Simulation summary

Compound & Symmetry & System & Theory & Remark & Result \\
\hline
indium tin antimonide (InSn2Sb) & #160 & - & Meep, on r²SCAN & - & WGP ER (λ = 365 nm) 41.4 dB; 365 nm transmittance as a wire-grid polarizer 63 % \\
beta-TaON & - & - & r²SCAN & - & ΔEf -2.2 eV/atom \\
CaB6O4N4 & #15 & - & HSE06 & - & net spin moment 0.0 μB per atom \\
Tl2AgGa3Al4S12 & #1 & - & r²SCAN & - & atomic volume 24 A^3/atom \\
ordered Zr0.5Ti0.5Te2 & #10 & - & r²SCAN+rVV10 & - & atomic volume 29 A^3/atom \\
Li3PS4 & #33 & - & r²SCAN & - & ρ 1.84 g/cc; decomposition energy (negative if stable) 6 meV/atom; atomisation energy per atom 3.57 eV/atom \\
yttrium zirconium nitride (Y2Zr2N3) & #12 & - & r²SCAN & - & bulk elastic modulus 159 GPa \\
ZnMn2TaON3 & Cm & - & HSE06 & - & atomic volume 13 A^3/atom \\
intermetallic Er3MgHg4 & #229 & - & phonons alone in r²SCAN, at 300 K & - & r2SCAN electron mean free path at room temperature 8.4 nm \\
Ca3Ta4O12F2 & #166 & - & HSE06 & - & calculated band gap Eg 5.1 eV \\
chalcopyrite BeGeAs2 & - & temperature: 300 & Boltzmann equation in r²SCAN & - & average κL (r2SCAN, 300 K) 45.9 W/m·K; smallest principal value of the lattice thermal conductivity tensor at room temperature from the Boltzmann transport equation with r²SCAN 45.24 W/m·K; r2SCAN Boltzmann-transport lattice thermal conductivity anisotropy (highest/lowest direction) at room temperature 1.02; mean fractional phonon linewidth at room temperature from r²SCAN Boltzmann transport calculations 0.24 %; fractional contribution of intermode tunnelling to κph at room temperature from the phonon Boltzmann equation in r2SCAN 0.30 % \\
potassium silver selenide (KAgSe2) & #127 & (401) slab & r²SCAN+rVV10 & - & surface energy 0.4 J m⁻² \\
indium aluminum bismuth antimonide (InAl4BiSb4) & #160 & - & HSE06+D3 & - & calculated direct band gap 0.95 eV; ρ 5.15 g/cc; decomposition energy (negative if stable) 42 meV/atom \\
lanthanum copper oxide (LaCu2O4) & #12 & temperature: 300 & HSE06 & without scattering by spins, k-mesh untested & lattice contribution to the thermal conductivity at room temperature, maximum over all directions (Boltzmann transport, HSE06) 15.22 W/m·K; average isotopically pure lattice thermal conductivity at room temperature (BTE, HSE06) 8.48 W/m·K; 300 K lattice thermal conductivity (LTC) along a from the Peierls–Boltzmann equation using HSE06 15.21 W/m·K; lattice thermal conductivity along the b axis at room temperature from the Boltzmann transport equation with HSE06 5.04 W/m·K; component of the lattice thermal conductivity tensor along c at room temperature (DFT-HSE06, BTE) 5.05 W/m·K \\
Ba2GeSb4S10 & #135 & - & r²SCAN+rVV10 & - & G 19 GPa; elastic modulus 45 GPa \\
Sr3Eu3Mg2Si4O16 & #13 & temperature: 300 & r²SCAN & without scattering by spins & isotope-pure κph at room temperature, averaged over directions (BTE, r2SCAN) 1.31 W/m·K \\
LaBi3Ge3Se3S9 & #9 & - & HSE06 & - & calculated band gap Eg 2.2 eV \\
CaSiTeO6 & P6322 & (10-12) surface & r²SCAN & - & surface energy 1.1 J m⁻² \\
CuV2O6 & P21/c & temperature: 300 & r²SCAN & - & Γ_4ph/Γ_total of heat-carrying phonons at room temperature (r2SCAN, BTE) 7.3 %; MFP below which phonons contribute 50% of κ_lat at room temperature (r²SCAN, BTE) 14.3 nm \\
intermetallic Mg2Ga & #58 & - & r²SCAN & - & plasma frequency anisotropy ωp,mid/ωp,max along the principal axes 0.89; flat-surface absorptance averaged over the solar spectrum 22 %; daylight transmittance at a film thickness of 10 nm 11 %; plasmonic quality factor −ε1/ε2 at 633 nm 1.07; power reflection coefficient at 633 nm 81 %; difference in reflectivity between polarization directions at a wavelength of 633 nm 3 points \\
CaLuCuZn3As4 & P3m1 & temperature: 900, bands: hse06, carriers: electrons, doping: 19 & perturbation theory (r²SCAN) & - & electronic relative permittivity εel provided to AMSET 13.3 \\
Sc4Zr2Si6O19N2 & #12 & - & r²SCAN & - & ρ 3.70 g/cc; atomisation energy per atom 6.81 eV/atom \\
copper magnesium titanium oxide (Cu2MgTiO4) & #12 & - & r²SCAN+U, of the electrons alone, at long wavelengths & - & optical anisotropy Δn 0.180; n 2.396 \\
Tl2HgSiSe4 & #121 & - & HSE06 & - & calculated direct band gap 1.32 eV \\
SnBrF & Pnma & - & r²SCAN & - & atomic volume 27 A^3/atom \\
Ge3AsP3 & #62 & - & HSE06 & - & calculated direct band gap 1.46 eV; ρ 3.26 g/cc \\
HgGaAsBr2 & #70 & - & r²SCAN+rVV10 & - & net spin moment 0.0 μB per atom \\
cesium sodium indium antimonide (Cs2NaInSb2) & #72 & temperature: 300 & r²SCAN+rVV10 & - & max. principal κL (300 K, BTE, r2SCAN) 1.71 W/m·K; isotope-pure κph at room temperature, averaged over directions (BTE, r2SCAN) 1.20 W/m·K; Γ_4ph/Γ_total of heat-carrying phonons at room temperature (r2SCAN, BTE) 11.0 %; MFP below which phonons contribute 50% of κ_lat at room temperature (r²SCAN, BTE) 25.1 nm; κL along a at room temperature (BTE, r2SCAN) 1.26 W/m·K; lattice thermal conductivity along the b axis at room temperature (BTE, r2SCAN) 0.61 W/m·K \\
copper magnesium oxide (Cu2MgO4) & #13 & - & r²SCAN+U & - & atomic volume 11 A^3/atom \\
cesium nickel oxide (Cs3NiO3) & #2 & - & r²SCAN+U & - & atomic volume 24 A^3/atom \\
ScGa7P8 & F-43m & (100) surface & r²SCAN & - & surface energy 1.1 J m⁻² \\
potassium palladium selenide (K8Pd6Se13) & #166 & - & r²SCAN & - & G 11 GPa; elastic modulus 30 GPa \\